ZnInGaO4 in R3m, Ga-site Be, modeled as ordered, q = +1 defects at 1E20/cm³, no phonon scattering by electrons or holes
functional: HSE06 (partly with r2SCAN force constants) + T-matrix and Boltzmann transport
remark: the same calculation in r2SCAN missed its lab check on dopants that give free carriers; the defect's scattering is probably a little low; the real, disordered material conducts heat much less well
⟨τph-def⁻¹⟩ at 0.5 THz (IFC perturbation only): 0.026 ns⁻¹
⟨τph-def⁻¹⟩ at 1 THz (IFC perturbation only): 0.47 ns⁻¹
⟨τph-def⁻¹⟩ at 1.5 THz (IFC perturbation only): 3.6 ns⁻¹
⟨τph-def⁻¹⟩ at 2 THz (IFC perturbation only): 47 ns⁻¹
⟨τph-def⁻¹⟩ at 3 THz (IFC perturbation only): 72 ns⁻¹
⟨τph-def⁻¹⟩ at 4 THz (IFC perturbation only): 79 ns⁻¹

4H-SiC in P63mc, interstitial As, 4H polytype, neutral, 1 unpaired electron, 1e20 defects/cm³
functional: r2SCAN + T-matrix and Boltzmann transport
remark: this method missed its lab check; leaves out scattering by the defect's spin or reorientation
⟨τph-def⁻¹⟩ at 2 THz (IFC perturbation only): 0.47 ns⁻¹
⟨τph-def⁻¹⟩ at 3 THz (IFC perturbation only): 2.5 ns⁻¹
⟨τph-def⁻¹⟩ at 4 THz (IFC perturbation only): 9.8 ns⁻¹
⟨τph-def⁻¹⟩ at 6 THz (IFC perturbation only): 150 ns⁻¹
⟨τph-def⁻¹⟩ at 8 THz (IFC perturbation only): 170 ns⁻¹
⟨τph-def⁻¹⟩ at 12 THz (IFC perturbation only): 110 ns⁻¹